polar orthorhombic (Pca21) Hf0.5Zr0.5O2 with Ce on 3.12% of the cation sites (stress-free, one quasi-random Zr16Hf15CeO64 cell, single domain, axis 1 the long one and 3 along the polarization as counted from fluorite) was studied in r²SCAN (remark: not checked against measurements), where its piezoelectric constant d33 equals -1.9 pm/V, its piezoelectric constant d31 equals -3.7 pm/V, its piezoelectric constant d32 equals -2.3 pm/V, its piezoelectric constant d15 equals -3.3 pm/V, its piezoelectric constant d24 equals 7.6 pm/V and its piezoelectric constant d33,f of a clamped film (along c) equals -3.68 pm/V.